Computed values

According to isotropic Eliashberg theory in r²SCAN, Zr2TcCd [P4/mmm] has an isotropic Eliashberg T_c (r2SCAN) of 4.9 K.

According to r²SCAN, rhombohedral BaCO3 [R3m] has a heat of formation of -2.43 eV/atom. In experiments on BaCO3 (Pnma), the formation enthalpy is -1218.8 kJ/mol (298 K).

According to r²SCAN, trigonal LaTaSiO6 [P312] has a heat of formation of -3.26 eV/atom.

According to r²SCAN+rVV10, cubic Ag4I3Br [Pm-3m] has a heat of formation of -0.29 eV/atom.